First-principles data

CdPbSeTe (11-20) surface (R3m), 6.5 Å thin film by HSE06@PBE -> theoretical band gap E<sub>g</sub> 2.2 eV
ordered Sc<sub>0.5</sub>Al<sub>0.5</sub>N (C2/m) by PET-OMat-S (machine-learned potential) -> V/N 10 Å3/atom